With r2SCAN + SOC, we obtain for PtSe [P42/mmc] (remark: The undoped crystal's own electrons and holes change the coefficient by 10 μV/K or more up to 10¹⁸ per cm³ at 300 K, up to 10¹⁹ at 600 K and up to 10²⁰ at 900 K, and the second set's often at heavier doping and lower temperature too. Those values hang on the gap, and on giving electrons and holes the same relaxation time. r2SCAN usually makes a gap too narrow. HSE06 gives these bands a gap of 1.07 eV) an undoped Seebeck coefficient at room temperature of 109 uV/K, an undoped Seebeck coefficient at 600 K of 57 uV/K and an undoped Seebeck coefficient at 900 K of 28 uV/K. Calculations on Ga<sub>2</sub>SrBa<sub>2</sub>As<sub>4</sub> [C2/m, monoclinic] with HSE06 + SOC yield an undoped Seebeck coefficient at room temperature of -287 uV/K, an undoped Seebeck coefficient at 600 K of -162 uV/K and an undoped Seebeck coefficient at 900 K of -124 uV/K. With r2SCAN + SOC, we obtain for K2PdAs2 [Cmcm] (remark: The undoped crystal's own electrons and holes change the coefficient by 10 μV/K or more up to 10¹⁸ per cm³ at 600 K and up to 10¹⁹ at 900 K, and the second set's often at heavier doping and lower temperature too. Those values hang on the gap, and on giving electrons and holes the same relaxation time. r2SCAN usually makes a gap too narrow. HSE06 gives these bands a gap of 1.53 eV) an a-axis Seebeck coefficient α<sub>a</sub> (undoped, T = 600 K) of -876 uV/K, an a-axis Seebeck coefficient α<sub>a</sub> (undoped, T = 900 K) of -640 uV/K, a thermopower S (undoped, b direction, 600 K) of -369 uV/K, a thermopower S (undoped, b direction, 900 K) of -372 uV/K, an intrinsic c-axis thermopower at 600 K of 748 uV/K and an intrinsic c-axis thermopower at 900 K of 522 uV/K. Calculations on BaAgSeF [P4/nmm] with r2SCAN + SOC yield an a-axis Seebeck coefficient α<sub>a</sub> (undoped, T = 900 K) of -346 uV/K and an intrinsic c-axis thermopower at 900 K of -1028 uV/K.